DFT results

formula & space group & theory & result \\
\hline
Tl4La3YS8 & R-3m, rhombohedral & r2SCAN+rVV10 & average Bader volume per Tl atom 31.0 Å³; average Bader volume per La atom 21.1 Å³; average Bader volume per Y atom 15.0 Å³; average Bader volume per S atom 30.9 Å³ \\
BaCu2CdF8 & I422, tetragonal & r2SCAN+U & average Bader volume per Ba atom 22.9 Å³; average Bader volume per Cu atom 11.0 Å³; average Bader volume per Cd atom 13.6 Å³; average Bader volume per F atom 13.8 Å³ \\
Zr2RhAu3 & P4mm & DFT-r2SCAN & average Bader volume per Zr atom 13.0 Å³; average Bader volume per Rh atom 19.3 Å³; average Bader volume per Au atom 21.2 Å³ \\
Ce2PuS6 & Immm & DFT-r2SCAN & average Bader volume per Ce atom 18.2 Å³; average Bader volume per Pu atom 18.4 Å³; average Bader volume per S atom 25.7 Å³ \\
Ag2AuZn2 & C2/m, monoclinic & DFT-r2SCAN & average Bader volume per Ag atom 16.9 Å³; average Bader volume per Au atom 20.3 Å³; average Bader volume per Zn atom 13.0 Å³ \\
Mg3SnTe4 & P2/c, monoclinic & r2SCAN+rVV10 & average Bader volume per Mg atom 7.1 Å³; average Bader volume per Sn atom 23.9 Å³; average Bader volume per Te atom 44.0 Å³ \\
Sr3Ni3Si7 & Amm2, orthorhombic & DFT-r2SCAN & average Bader volume per Sr atom 16.9 Å³; average Bader volume per Ni atom 15.7 Å³; average Bader volume per Si atom 19.0 Å³ \\
BaSr2Au2 & P4/mbm & DFT-r2SCAN & average Bader volume per Ba atom 38.7 Å³; average Bader volume per Sr atom 23.2 Å³; average Bader volume per Au atom 41.5 Å³ \\
Tc3Pd & P63/mmc & DFT-r2SCAN & average Bader volume per Tc atom 13.9 Å³; average Bader volume per Pd atom 15.4 Å³ \\
Fe3Rh3Pt2 & Pmmm, orthorhombic & DFT-r2SCAN & average Bader volume per Fe atom 9.9 Å³; average Bader volume per Rh atom 14.9 Å³; average Bader volume per Pt atom 17.5 Å³ \\
Tl4USe5 & I4/m, tetragonal & r2SCAN+rVV10 & average Bader volume per Tl atom 29.3 Å³; average Bader volume per U atom 19.8 Å³; average Bader volume per Se atom 31.4 Å³ \\
Cs3ThNp2Se6 & C2/m, monoclinic & r2SCAN+rVV10 & average Bader volume per Cs atom 37.7 Å³; average Bader volume per Th atom 23.0 Å³; average Bader volume per Np atom 23.2 Å³; average Bader volume per Se atom 36.7 Å³ \\